Crystal, Symmetry, Case, Theory, Remark, Result, observed
Hf2Si3C5, "P3m1, No. 156", +1% (11-20) biaxial strain, PBEsol, -, volume 13 Å³/atom, -
K2MnSn2O6, "C222_1, No. 20", -, PBE+U, -, formation energy -1.9 eV/atom, -
Au3Cu, Pm-3m, "+1.5% biaxial strain in the (001) plane, other dimensions held", EAM (force field), -, lowest optical phonon at the zone centre (negative if imaginary) 75.24 cm⁻¹, -
ordered InGa0.5Al0.5O3, "R3, No. 146", -, HSE06@PBE, -, computed smallest direct gap 3.787 eV, -
Pd2Si, "P6_3/mmc, No. 194", pressurized to 16 GPa, rSCAN, -, computed band gap 0.0 eV, "Pd2Si (P-62m) at ambient pressure: band gap = 0 eV (a metal, no gap)"
stishovite (SiO2), P42/mnm, +3.6% shear strain between [100] and [001], LDA, -, energy relative to the unstrained cell 7.865 meV/atom; shear stress 9.052 GPa, -
RuPdGe2, "Pmc2_1, No. 26", -, PET-OMAD-S (machine-learned potential), without LO-TO splitting, highest zone-center phonon frequency 278 cm-1, -
Ti4CrC5, "C2/m, No. 12", -, PBE, -, largest spin moment on one atom 1.060 μB, -
ordered TaAs0.5P0.5, "Imm2, No. 44", -3% (001) biaxial strain, PET-OMat-S (machine-learned potential), -, volume 16 Å³/atom, -
CoPt2Al2, Imm2, -, r2SCAN, doubtful: it includes the strain energy of another functional's geometry, formation energy -0.5 eV/atom, -
3C-SiC, F-43m, -, HSE06@PBE, -, computed smallest direct gap 5.745 eV, "smallest direct gap = 6.0 eV (cubic, 300 K)"
TiVSi4, "Amm2, No. 38", -, PET-MAD-S 1.6 (machine-learned potential), -, bulk modulus 141 GPa, -